formula	space group	system	functional	remark	result
monoclinic CsGaBr3	C2/m, monoclinic	-	r²SCAN	-	min. optical phonon freq. at Γ (imag. as negative) 28.19 cm^-1; ε_∞ (isotropic average) 2.850; mean long-wavelength refractive index 1.688
orthorhombic CdSn3O4	Amm2, orthorhombic	(001) biaxial strain, ε = -1%	HSE06+D3(BJ)	-	min. optical phonon freq. at Γ (imag. as negative) 76.64 cm^-1
tetragonal Li5PS	P4/mmm, tetragonal	-	PET-MAD-S 1.6+D3(BJ) (machine-learned potential)	-	min. optical phonon freq. at Γ (imag. as negative) 169.7 cm^-1
rhombohedral MgCd6Se6Te	R3m, rhombohedral	-	GGA-PBEsol	-	min. optical phonon freq. at Γ (imag. as negative) 17.82 cm^-1
Ag2Se	P-3m1	-	HSE03	-	min. optical phonon freq. at Γ (imag. as negative) 40.09 cm^-1
monoclinic TiZrSnS6	Cm, monoclinic	(001) biaxial strain, ε = +1.6%	r²SCAN+D3(BJ)	-	min. optical phonon freq. at Γ (imag. as negative) -41.53 cm^-1
monoclinic Ag2N2C2SO	Pm, monoclinic	-	MACE-MPA-0+D3(BJ) (machine-learned potential)	doubtful: it relaxed to a cell whose proportions differ from the given one's by over 8%	min. optical phonon freq. at Γ (imag. as negative) 34.93 cm^-1
γ′-Co4N	-	(001) biaxial strain, ε = +0.8%	r²SCAN	-	min. optical phonon freq. at Γ (imag. as negative) 131.4 cm^-1